intermetallic SrNiSn₃ in I4mm, no. 107, S as a dilute alloying solute by r2SCAN (remark: it replaces Sn) → enthalpy of solution at saturation 1.89 eV, misfit volume ΔV -2.8 Å³ per solute atom
Ir₃Si₄ (iridium silicide) in Pnma, no. 62, Ga as a dilute alloying solute by r2SCAN (remark: it replaces Si) → enthalpy of solution at saturation -0.28 eV, misfit volume ΔV 1.4 Å³ per solute atom
1T-TiTe₂ in P-3m1, no. 164, Mn as a dilute alloying solute by r²SCAN+rVV10 (remark: it replaces Ti) → enthalpy of solution at saturation 0.24 eV, misfit volume ΔV 2.1 Å³ per solute atom, magnetic moment of the solute atom 3.6 μB
V2IrB2 in Pnnm, dilute Al solute by r2SCAN (remark: it replaces Ir) → enthalpy of solution at saturation 1.50 eV, misfit volume ΔV -0.9 Å³ per solute atom
NiAs-type PtBi in P63/mmc, dilute Mn solute by r2SCAN (remark: it replaces Bi) → enthalpy of solution at saturation 0.85 eV, misfit volume ΔV -9.8 Å³ per solute atom, magnetic moment of the solute atom 4.4 μB
intermetallic CoPd in Cmcm, no. 63, Au as a dilute alloying solute by r2SCAN (remark: it replaces Pd) → enthalpy of solution at saturation 0.50 eV, misfit volume ΔV 2.9 Å³ per solute atom
intermetallic TbAgPb in P6₃mc, no. 186, Mg as a dilute alloying solute by r2SCAN (remark: it replaces Tb) → enthalpy of solution at saturation 0.44 eV, misfit volume ΔV -3.2 Å³ per solute atom
intermetallic ZrRh in Pnma, no. 62, Al as a dilute alloying solute by r2SCAN (remark: it replaces Zr) → enthalpy of solution at saturation 0.80 eV, misfit volume ΔV -7.0 Å³ per solute atom
intermetallic NiCu₇ in Fm-3m, no. 225, Mn as a dilute alloying solute by r2SCAN (remark: it replaces Cu) → enthalpy of solution at saturation 0.61 eV, misfit volume ΔV 3.0 Å³ per solute atom, magnetic moment of the solute atom 3.8 μB
Sr₂CoScAsO₃ in P4/nmm, no. 129, Si as a dilute alloying solute by r2SCAN (remark: it replaces Sc) → enthalpy of solution at saturation 1.53 eV, misfit volume ΔV -17.9 Å³ per solute atom
full-Heusler Co₂FeAl, Zn as a dilute alloying solute by r2SCAN (remark: it replaces Al) → enthalpy of solution at saturation 0.42 eV, misfit volume ΔV -0.4 Å³ per solute atom
CrB-type MnB, Si as a dilute alloying solute by r2SCAN (remark: it replaces B) → enthalpy of solution at saturation 1.58 eV, misfit volume ΔV 8.6 Å³ per solute atom